Computed values

FeSi (Fm-3m, cubic) by DFT (LDA) (remark: not the ground state) → DOS near E<sub>F</sub> (about ±0.2 eV) 1.526 states/eV per atom, mean carrier speed at the Fermi energy 2.289 10⁵ m/s, spin polarization around the Fermi energy -56.88 %, largest single-site spin moment (m<sub>max</sub>) 1.092 μB
LaI<sub>2</sub>, 2D sheet by DFT-r2SCAN → DOS near E<sub>F</sub> (about ±0.2 eV) 0.374 states/eV per atom